Simulation summary

crystal & case & method & remark & result \\
\hline
reaction CH$_{4}$* → CH$_{3}$* + H* on Ru(10-15) precovered with 7.4 CH$_{3}$ per nm² & 1.35 nm² surface supercell & r²SCAN+rVV10//rev-vdW-DF2 & the same calculation in rev-vdW-DF2 missed its lab check on clean surfaces' barriers & intrinsic activation energy of the surface step, from the adsorbed reactant 1.01 eV; E$_{a}$ of the reverse step, with the products adsorbed apart as the reference 0.59 eV; E$_{a}$,app (from the gas-phase reactant) 0.80 eV; ΔΔE_TS (covered − clean, each vs. gas phase) 0.70 eV \\
Be atom dissolved interstitially in amorphous Ta$_{4}$N$_{5}$ & seeded in the largest open-volume sites and relaxed, site-averaged & RPBE on r²SCAN geometries & the same calculation in r2SCAN missed its lab check; a learned potential made the glass; an estimate, as the glass settled further at some sites; single hops understate the barrier to diffusion & E$_{sol}$(TS) of the lowest-barrier hop, ref. bulk Be 0.79 eV \\
amorphous phase of In-Ga-Zn-O with 2:3:1 cation stoichiometry & Ga atom (bonded to 5 O; 3.78 Å from the defect) at an O vacancy (charge 0; the missing O was bonded to 1 In and 2 Ga; nearest metals Ga at 1.6 Å, Ga at 1.6 Å, In at 2.3 Å, Ga at 3.5 Å and Ga at 3.8 Å) & r2SCAN & such values missed their lab check; a learned potential made the glass & gallium-71 quadrupolar coupling C_Q 17.6 MHz; asymmetry η$_{Q}$ of the quadrupole coupling tensor 0.16 \\
Al(CH3CH(CH2)CH3)2(dmap) adsorbed on Al/Cu-terminated θ-CuAl2(101) & dmap: 1-dimethylamino-2-propoxide & RPBE//rev-vdW-DF2 & the same calculation in rev-vdW-DF2 missed its lab check & adsorption energy E$_{ads}$ (negative = bound) 0.07 eV; E$_{f}$ [Al(s)/CH$_{4}$(g)/H$_{2}$O(g)/NH$_{3}$(g)/H$_{2}$(g) references] 11.01 eV \\